Calculated properties

Mg2Sn3PbAs4 [Pm] by r2SCAN => formation energy per atom -0.3 eV atom⁻¹
ZrSc2ZnN4 [I-4, #82] by vdW-DF3-opt1 => formation energy per atom -1.4 eV atom⁻¹
Ga3PSb2 [Imm2, #44] by LDA => formation energy per atom -0.2 eV atom⁻¹
GaTi6Si [Pm-3, #200] by PBEsol => formation energy per atom -0.4 eV atom⁻¹
PbAuNi2 [Fm-3m, #225] by PBEsol => formation energy per atom 0.1 eV atom⁻¹
In2Mg3O6 [R3m, #160] by PBEsol+D3 => formation energy per atom -2.3 eV atom⁻¹
Ge4SSe2Te [P4mm, #99] by PBEsol => formation energy per atom -0.2 eV atom⁻¹
ordered ZrS1.5Se0.5 [P3m1, #156] by SevenNet-0 (machine-learned potential) (remark: doubtful: it includes the strain energy of another functional's geometry) => formation energy per atom -1.3 eV atom⁻¹
AlIn2ScN4 [P2/m, #10] by PET-OMAD-S (machine-learned potential) => formation energy per atom -0.7 eV atom⁻¹
InCd2KSe2S2 [Fmm2, #42] by PBEsol => formation energy per atom -0.7 eV atom⁻¹
Be3Hg2S4Se [R3m, #160] by mBEEF (remark: doubtful: it includes the strain energy of another functional's geometry) => formation energy per atom -0.6 eV atom⁻¹
HfSr2Te4 [Pbam, #55] by AM05 (remark: doubtful: it includes the strain energy of another functional's geometry) => formation energy per atom -1.2 eV atom⁻¹